Computed values

Sc₃Bi₂Te (No. 189) was studied in the RPA on formation and cohesion (on r²SCAN's orbitals), where its formation energy by the RPA equals -0.99 eV per atom and its cohesive energy by the RPA equals 4.17 eV per atom. AgSb (No. 51) was studied in the RPA on formation and cohesion (on r²SCAN's orbitals), where its formation energy by the RPA equals 0.10 eV per atom and its cohesive energy by the RPA equals 2.64 eV per atom. TiAs (No. 194) was studied in the RPA on formation and cohesion (on r²SCAN's orbitals) (remark: from hcp Ti and grey As), where its formation energy by the RPA equals -0.97 eV per atom. Ta6Al7 (R-3m) was studied in the RPA on formation and cohesion (on r²SCAN's orbitals), where its formation energy by the RPA equals -0.26 eV per atom and its cohesive energy by the RPA equals 5.72 eV per atom. Within the RPA on formation and cohesion (on r²SCAN's orbitals), V₃C₂ (No. 63) is found to have a formation energy by the RPA of -0.54 eV per atom. La₅Bi₃ (No. 193) was studied in the RPA on formation and cohesion (on r²SCAN's orbitals), where its formation energy by the RPA equals -0.97 eV per atom. Sc3TaN4 (P63/mmc) was studied in the RPA on formation and cohesion (on r²SCAN's orbitals), where its formation energy by the RPA equals -1.93 eV per atom and its cohesive energy by the RPA equals 6.80 eV per atom. TaNb₂Be₉ (No. 166) was studied in the RPA on formation and cohesion (on r²SCAN's orbitals), where its formation energy by the RPA equals -0.24 eV per atom and its cohesive energy by the RPA equals 4.46 eV per atom. YScO₂ (No. 166) was studied in the RPA on formation and cohesion (on r²SCAN's orbitals), where its formation energy by the RPA equals -3.17 eV per atom and its cohesive energy by the RPA equals 6.45 eV per atom. Within the RPA on formation and cohesion (on r²SCAN's orbitals), YbIrSb (No. 62) is found to have a formation energy by the RPA of -0.82 eV per atom and a cohesive energy by the RPA of 4.68 eV per atom. Within the RPA on formation and cohesion (on r²SCAN's orbitals), Cd₂TiO₄ (No. 227) (remark: from hcp Ti) is found to have a formation energy by the RPA of -2.06 eV per atom. As measured, LiNbO3 (hexagonal, R3c) has a formation enthalpy of -1365.2 kJ/mol (298 K). Within the RPA on formation and cohesion (on r²SCAN's orbitals), ilmenite-type LiNbO3 (R-3) is found to have a formation energy by the RPA of -2.67 eV per atom and a cohesive energy by the RPA of 5.83 eV per atom.